Relaxed structures from a DFT study of interstitial B at the Si core of the Lomer edge dislocation in SiC (F-43m)

They can include metastable forms and reference structures, such as a clean host or a free molecule. Learned potentials proposed many of the starting structures, and made any amorphous part.

The defect in the dipole's cell (BC280Si280, charge +3), relaxed in r2SCAN:
561
Lattice="15.3561 -15.482 -1.5404 15.3562 15.482 1.5401 0 0 12.3218" pbc="T T T"
Si 15.288 -13.82 0.001
C 16.944 -12.719 0
C 13.899 -12.647 0
Si 15.733 -9.391 0.002
Si 18.81 -9.437 0.005
Si 12.726 -9.313 0.001
Si 9.722 -9.201 0.001
C 20.426 -8.363 0.001
C 14.266 -8.256 0.002
C 17.304 -8.301 0.003
C 8.185 -8.179 0.001
C 11.262 -8.195 0.001
Si 6.652 -5.139 -0.002
Si 9.721 -5.149 -0.001
Si 12.737 -5.074 0.003
Si 15.753 -5.005 0.007
Si 18.836 -4.958 0.005
Si 21.975 -4.889 0.003
Si 25.118 -4.89 0.001
C 8.193 -4.139 -0.008
C 5.187 -4.027 -0.005
C 11.197 -4.043 0
C 14.184 -3.925 0.013
C 17.232 -3.872 0.005
C 20.352 -3.8 0.002
C 26.739 -3.801 0.001
C 23.546 -3.704 0.001
Si 7.041 -0.979 -0.002
Si 9.38 -0.967 -0.025
Si 4.133 -0.674 0.005
Si 12.271 -0.696 0.013
Si 1.089 -0.587 0.002
Si 15.304 -0.6 0.01
Si 18.387 -0.523 0.002
Si 28.709 -0.52 0.001
Si 21.565 -0.367 0.001
Si 25.527 -0.366 0.001
C 15.047 -14.905 1.541
Si 14.058 -11.56 1.541
Si 17.102 -11.627 1.541
C 18.745 -10.559 1.541
C 15.65 -10.482 1.541
C 12.666 -10.365 1.541
Si 8.184 -7.17 1.54
Si 11.264 -7.178 1.541
Si 14.282 -7.193 1.541
Si 17.325 -7.196 1.543
Si 20.438 -7.213 1.542
C 9.729 -6.155 1.539
C 6.645 -6.148 1.539
C 12.771 -6.108 1.541
C 15.79 -6.087 1.544
C 18.873 -6.085 1.542
C 21.993 -6.052 1.541
Si 8.195 -3.131 1.527
Si 5.252 -2.988 1.536
Si 11.128 -2.999 1.537
Si 14.068 -2.832 1.546
Si 17.122 -2.769 1.543
Si 20.274 -2.673 1.541
Si 26.82 -2.673 1.541
Si 23.549 -2.544 1.541
C 6.778 -2.004 1.526
C 9.619 -1.996 1.515
C 12.471 -1.765 1.542
C 3.916 -1.749 1.541
C 15.489 -1.682 1.543
C 18.578 -1.618 1.541
C 28.513 -1.617 1.541
C 21.782 -1.485 1.541
C 25.308 -1.485 1.541
Si 6.195 1.446 1.541
Si 10.201 1.436 1.49
Si 3.011 1.6 1.542
Si 13.369 1.591 1.544
Si 16.445 1.66 1.541
Si 19.453 1.759 1.541
Si 27.634 1.759 1.54
Si 22.256 2.088 1.54
Si 24.829 2.088 1.54
C 8.174 2.386 1.518
C 11.631 2.647 1.544
C 4.749 2.662 1.54
C 14.785 2.755 1.54
C 17.829 2.834 1.541
C 20.705 3.055 1.541
C 26.379 3.055 1.54
C 23.542 3.327 1.54
Si 6.611 5.936 1.541
Si 9.746 5.918 1.533
Si 12.905 6.029 1.536
Si 15.991 6.091 1.541
Si 19 6.174 1.541
Si 22.002 6.284 1.541
C 8.184 7.085 1.536
C 11.291 7.101 1.534
C 14.416 7.169 1.538
C 17.459 7.227 1.54
C 20.465 7.291 1.541
Si 18.997 10.427 1.538
Si 12.899 10.524 1.541
Si 15.989 10.492 1.541
C 14.503 11.615 1.542
C 17.558 11.579 1.542
Si 15.289 -13.82 3.081
C 16.946 -12.72 3.081
C 13.9 -12.647 3.081
Si 15.733 -9.392 3.08
Si 18.813 -9.44 3.078
Si 12.725 -9.312 3.08
Si 9.721 -9.199 3.08
C 20.43 -8.367 3.082
C 14.265 -8.255 3.08
C 17.306 -8.304 3.08
C 8.185 -8.177 3.081
C 11.26 -8.193 3.081
Si 6.653 -5.133 3.077
Si 9.72 -5.141 3.077
Si 12.733 -5.065 3.078
Si 15.743 -4.995 3.079
Si 18.832 -4.955 3.078
Si 21.974 -4.888 3.079
Si 25.118 -4.891 3.08
C 8.193 -4.133 3.072
C 5.183 -4.029 3.078
C 11.195 -4.039 3.075
C 14.174 -3.912 3.078
C 17.227 -3.868 3.079
C 20.349 -3.8 3.08
C 26.74 -3.802 3.081
C 23.545 -3.704 3.08
Si 7.035 -1.009 3.078
Si 9.339 -1.012 3.071
Si 4.151 -0.671 3.08
Si 12.223 -0.678 3.074
Si 1.099 -0.585 3.081
Si 15.281 -0.591 3.08
Si 18.378 -0.521 3.08
Si 28.714 -0.519 3.081
Si 21.562 -0.367 3.08
Si 25.529 -0.366 3.081
C 5.877 0.39 3.08
C 10.5 0.385 3.062
C 2.776 0.519 3.081
C 13.601 0.507 3.081
C 16.683 0.573 3.081
C 19.773 0.673 3.081
C 27.314 0.673 3.081
C 22.726 1.07 3.08
C 24.36 1.07 3.08
Si 8.188 3.567 3.075
Si 4.884 3.765 3.08
Si 11.486 3.76 3.077
Si 14.626 3.854 3.08
Si 17.671 3.925 3.081
Si 20.614 4.107 3.081
Si 26.47 4.105 3.081
Si 23.541 4.291 3.081
C 6.592 4.763 3.081
C 9.78 4.756 3.08
C 12.981 4.914 3.081
C 16.077 4.997 3.081
C 19.061 5.119 3.081
C 22.015 5.28 3.081
C 25.068 5.279 3.081
Si 8.188 8.258 3.08
Si 11.289 8.261 3.079
Si 14.404 8.286 3.079
Si 17.448 8.297 3.08
Si 20.463 8.313 3.08
C 9.74 9.427 3.081
C 12.855 9.391 3.081
C 15.94 9.399 3.08
C 18.959 9.383 3.079
Si 14.616 12.717 3.082
Si 17.672 12.662 3.082
C 16.248 13.81 3.082
C 15.04 -14.906 4.621
Si 14.053 -11.56 4.62
Si 17.091 -11.626 4.619
C 18.734 -10.551 4.619
C 15.643 -10.48 4.62
C 12.663 -10.364 4.62
Si 8.184 -7.167 4.62
Si 11.262 -7.176 4.619
Si 14.279 -7.191 4.618
Si 17.321 -7.193 4.616
Si 20.428 -7.2 4.613
Si 23.541 -7.214 4.619
C 6.647 -6.142 4.622
C 9.728 -6.15 4.62
C 12.768 -6.105 4.618
C 15.787 -6.085 4.615
C 18.866 -6.078 4.615
C 21.988 -6.047 4.619
Si 8.189 -3.143 4.62
Si 5.247 -2.993 4.621
Si 11.128 -3.007 4.615
Si 14.069 -2.836 4.611
Si 17.123 -2.771 4.617
Si 20.274 -2.674 4.619
Si 26.82 -2.674 4.621
Si 23.548 -2.544 4.62
C 6.773 -2.014 4.625
C 9.614 -2.019 4.62
C 3.915 -1.75 4.62
C 12.469 -1.769 4.61
C 15.487 -1.682 4.618
C 18.577 -1.619 4.62
C 28.513 -1.617 4.621
C 21.781 -1.486 4.62
C 25.308 -1.486 4.621
Si 6.192 1.441 4.618
Si 10.17 1.45 4.605
Si 3.012 1.599 4.62
Si 13.363 1.595 4.612
Si 16.444 1.66 4.619
Si 19.453 1.759 4.62
Si 27.635 1.759 4.621
Si 22.256 2.087 4.621
Si 24.829 2.087 4.621
C 8.191 2.386 4.641
C 4.753 2.661 4.622
C 11.62 2.651 4.623
C 14.782 2.756 4.622
C 17.828 2.834 4.621
C 20.705 3.055 4.621
C 26.379 3.054 4.621
C 23.542 3.326 4.621
Si 6.618 5.933 4.619
Si 9.748 5.926 4.621
Si 12.913 6.041 4.618
Si 15.995 6.094 4.62
Si 19.002 6.176 4.621
Si 22.003 6.285 4.621
C 8.186 7.086 4.625
C 11.294 7.104 4.626
C 14.421 7.175 4.621
C 17.462 7.23 4.621
C 20.467 7.295 4.621
Si 18.998 10.428 4.62
Si 12.9 10.523 4.621
Si 15.99 10.492 4.621
C 14.504 11.614 4.621
C 17.559 11.58 4.621
C 14.182 -3.924 6.146
Si 12.279 -0.713 6.136
Si 11.5 3.771 6.142
Si 15.271 -13.821 6.161
C 16.914 -12.715 6.161
C 13.888 -12.646 6.161
Si 15.726 -9.389 6.159
Si 18.796 -9.429 6.155
Si 12.722 -9.312 6.159
Si 9.72 -9.2 6.16
C 14.261 -8.253 6.158
C 17.294 -8.297 6.157
C 20.405 -8.339 6.15
C 8.184 -8.178 6.159
C 11.259 -8.193 6.159
Si 6.654 -5.134 6.166
Si 9.72 -5.146 6.162
Si 12.734 -5.072 6.159
Si 15.751 -5.006 6.153
Si 18.834 -4.957 6.157
Si 21.973 -4.887 6.159
Si 25.117 -4.889 6.161
C 8.195 -4.129 6.173
C 5.187 -4.025 6.168
C 11.194 -4.038 6.163
C 17.231 -3.872 6.156
C 20.35 -3.8 6.159
C 26.739 -3.801 6.161
C 23.545 -3.703 6.161
Si 7.029 -0.997 6.155
Si 9.348 -1.017 6.153
Si 4.13 -0.679 6.157
Si 1.089 -0.588 6.16
Si 15.305 -0.603 6.152
Si 18.387 -0.524 6.159
Si 28.71 -0.52 6.161
Si 21.565 -0.368 6.16
Si 25.528 -0.367 6.161
C 10.556 0.35 6.162
C 5.856 0.392 6.164
C 2.763 0.517 6.162
C 13.625 0.498 6.157
C 16.694 0.57 6.161
C 19.777 0.672 6.161
C 27.31 0.672 6.161
C 22.727 1.07 6.161
C 24.359 1.07 6.161
Si 8.164 3.555 6.166
Si 4.86 3.769 6.157
Si 14.633 3.856 6.156
Si 17.674 3.925 6.16
Si 20.615 4.107 6.16
Si 26.467 4.105 6.16
Si 23.541 4.291 6.161
C 9.774 4.735 6.188
C 6.582 4.76 6.179
C 12.985 4.921 6.161
C 16.079 4.999 6.162
C 19.062 5.12 6.161
C 22.015 5.28 6.16
C 25.067 5.279 6.16
Si 11.289 8.266 6.163
Si 14.403 8.285 6.163
Si 17.448 8.298 6.162
Si 20.465 8.316 6.161
C 9.739 9.431 6.162
C 12.855 9.393 6.163
C 15.939 9.399 6.162
C 18.96 9.385 6.162
Si 14.616 12.717 6.161
Si 17.671 12.661 6.16
C 16.248 13.81 6.161
C 15.026 -14.907 7.702
Si 14.044 -11.559 7.701
Si 17.068 -11.623 7.702
C 15.629 -10.475 7.701
C 18.699 -10.535 7.7
C 12.658 -10.362 7.7
Si 8.183 -7.173 7.701
Si 11.264 -7.181 7.7
Si 14.281 -7.194 7.699
Si 17.321 -7.194 7.699
Si 20.426 -7.198 7.7
Si 23.537 -7.211 7.703
C 6.644 -6.152 7.702
C 9.73 -6.158 7.7
C 12.772 -6.109 7.699
C 15.788 -6.086 7.698
C 18.865 -6.078 7.7
C 21.986 -6.045 7.701
Si 8.194 -3.138 7.718
Si 5.247 -2.989 7.708
Si 11.136 -3.025 7.705
Si 14.117 -2.884 7.686
Si 17.142 -2.783 7.697
Si 20.281 -2.677 7.7
Si 26.818 -2.673 7.701
Si 23.549 -2.544 7.701
C 6.792 -1.988 7.715
C 9.626 -1.982 7.724
C 3.908 -1.754 7.701
C 12.505 -1.808 7.675
C 15.507 -1.697 7.694
C 18.586 -1.622 7.7
C 28.509 -1.617 7.701
C 21.785 -1.486 7.701
C 25.307 -1.486 7.701
Si 10.563 1.335 7.693
Si 6.031 1.444 7.702
Si 2.963 1.598 7.702
Si 13.444 1.573 7.685
Si 16.465 1.657 7.697
Si 19.459 1.758 7.7
Si 27.627 1.759 7.701
Si 22.257 2.087 7.701
Si 24.827 2.088 7.701
C 4.669 2.68 7.704
C 11.719 2.679 7.698
C 14.812 2.759 7.703
C 17.837 2.836 7.702
C 20.707 3.056 7.701
C 26.375 3.055 7.701
C 23.541 3.327 7.701
Si 9.737 5.936 7.706
Si 6.578 5.986 7.685
Si 12.9 6.033 7.708
Si 15.99 6.093 7.702
Si 19 6.175 7.7
Si 22.002 6.284 7.7
C 8.173 7.098 7.701
C 11.286 7.105 7.707
C 14.412 7.169 7.706
C 17.459 7.228 7.702
C 20.465 7.293 7.7
Si 18.997 10.428 7.704
Si 12.899 10.525 7.702
Si 15.989 10.491 7.701
C 14.503 11.615 7.701
C 17.558 11.579 7.7
C 7.928 2.377 7.851
Si 15.266 -13.82 9.242
C 16.902 -12.715 9.242
C 13.884 -12.646 9.242
Si 15.725 -9.39 9.243
Si 18.794 -9.428 9.247
Si 12.723 -9.313 9.241
Si 9.72 -9.201 9.241
C 14.261 -8.253 9.242
C 17.294 -8.296 9.243
C 20.403 -8.34 9.249
C 8.184 -8.18 9.241
C 11.26 -8.194 9.241
Si 9.722 -5.157 9.242
Si 6.65 -5.144 9.242
Si 12.743 -5.081 9.241
Si 15.758 -5.011 9.242
Si 18.837 -4.958 9.243
Si 21.974 -4.887 9.243
Si 25.117 -4.888 9.243
C 8.194 -4.146 9.242
C 5.186 -4.029 9.243
C 11.202 -4.049 9.241
C 14.189 -3.928 9.241
C 17.235 -3.874 9.242
C 20.352 -3.8 9.242
C 26.738 -3.801 9.242
C 23.545 -3.703 9.242
Si 6.945 -0.985 9.25
Si 12.555 -0.903 9.246
Si 4.081 -0.689 9.244
Si 1.072 -0.589 9.242
Si 15.364 -0.639 9.241
Si 18.402 -0.531 9.242
Si 28.703 -0.52 9.242
Si 21.568 -0.369 9.242
Si 25.526 -0.366 9.242
C 5.764 0.391 9.247
C 2.73 0.517 9.243
C 13.628 0.504 9.241
C 16.706 0.573 9.242
C 19.782 0.673 9.242
C 27.304 0.672 9.242
C 22.727 1.071 9.241
C 24.358 1.071 9.241
Si 4.802 3.789 9.243
Si 14.628 3.852 9.247
Si 17.672 3.925 9.242
Si 20.613 4.107 9.241
Si 26.464 4.105 9.241
Si 23.539 4.292 9.241
C 6.478 4.872 9.235
C 16.073 4.998 9.243
C 19.059 5.12 9.241
C 22.013 5.281 9.241
C 25.064 5.28 9.241
Si 11.287 8.268 9.245
Si 14.401 8.286 9.244
Si 17.446 8.296 9.242
Si 20.461 8.31 9.241
C 9.736 9.432 9.242
C 12.854 9.394 9.243
C 15.938 9.399 9.242
C 18.957 9.381 9.243
Si 14.612 12.716 9.241
Si 17.664 12.656 9.24
C 16.243 13.808 9.241
Si 9.451 -1.026 9.274
Si 11.477 3.72 9.276
Si 7.983 3.762 9.253
C 9.72 4.743 9.251
C 12.958 4.901 9.255
C 10.324 0.615 9.394
Si 8.508 1.326 9.362
C 7.791 2.443 10.674
C 15.038 -14.906 10.782
Si 14.051 -11.559 10.782
Si 17.085 -11.625 10.784
C 15.639 -10.478 10.783
C 18.724 -10.546 10.786
C 12.662 -10.363 10.782
Si 8.184 -7.173 10.782
Si 11.265 -7.181 10.782
Si 14.283 -7.194 10.784
Si 17.323 -7.194 10.786
Si 20.428 -7.2 10.79
Si 23.54 -7.215 10.785
C 6.644 -6.153 10.781
C 9.731 -6.159 10.782
C 12.773 -6.109 10.783
C 15.79 -6.086 10.785
C 18.867 -6.078 10.786
C 21.988 -6.047 10.784
Si 8.19 -3.149 10.776
Si 5.247 -2.989 10.78
Si 11.141 -3.032 10.781
Si 14.117 -2.884 10.797
Si 17.142 -2.782 10.787
Si 20.281 -2.677 10.784
Si 26.818 -2.674 10.783
Si 23.55 -2.544 10.783
C 6.792 -1.992 10.776
C 9.622 -2.014 10.78
C 3.908 -1.754 10.786
C 12.509 -1.814 10.806
C 15.507 -1.696 10.789
C 18.587 -1.622 10.783
C 28.509 -1.617 10.782
C 21.785 -1.486 10.782
C 25.307 -1.486 10.782
B 10.795 1.243 10.844
Si 6.003 1.477 10.788
Si 2.952 1.604 10.785
Si 13.421 1.569 10.804
Si 16.46 1.656 10.787
Si 19.458 1.759 10.783
Si 27.625 1.759 10.782
Si 22.256 2.088 10.782
Si 24.826 2.088 10.782
C 11.646 2.55 10.794
C 4.631 2.686 10.782
C 14.804 2.752 10.78
C 17.835 2.835 10.781
C 20.706 3.056 10.782
C 26.373 3.056 10.781
C 23.54 3.327 10.781
Si 9.734 5.934 10.789
Si 6.575 5.985 10.799
Si 12.901 6.034 10.787
Si 15.989 6.092 10.784
Si 18.999 6.174 10.782
Si 22.001 6.283 10.782
C 8.171 7.098 10.785
C 11.286 7.106 10.782
C 14.413 7.171 10.783
C 17.458 7.227 10.782
C 20.464 7.291 10.782
Si 18.995 10.425 10.782
Si 12.898 10.525 10.783
Si 15.988 10.491 10.783
C 14.502 11.615 10.782
C 17.557 11.579 10.783
C 10.603 0.406 12.21
C 5.849 0.398 12.316
C 2.759 0.518 12.323
C 13.641 0.49 12.327
C 16.698 0.569 12.322
C 19.778 0.672 12.322
C 27.309 0.672 12.322
C 22.727 1.071 12.322
C 24.359 1.071 12.322
Si 8.132 3.547 12.314
Si 11.488 3.718 12.32
Si 4.846 3.775 12.329
Si 14.627 3.851 12.325
Si 17.671 3.924 12.323
Si 20.614 4.107 12.322
Si 26.467 4.105 12.322
Si 23.54 4.291 12.322
C 9.764 4.721 12.294
C 6.565 4.771 12.309
C 12.971 4.9 12.315
C 16.075 4.996 12.322
C 19.06 5.119 12.322
C 22.014 5.28 12.322
C 25.066 5.279 12.322
Si 11.288 8.266 12.323
Si 14.402 8.286 12.323
Si 17.446 8.296 12.322
Si 20.461 8.309 12.322
C 9.738 9.431 12.323
C 12.855 9.394 12.322
C 15.938 9.399 12.323
C 18.957 9.381 12.322
Si 14.612 12.716 12.323
Si 17.664 12.656 12.325
C 16.242 13.808 12.323
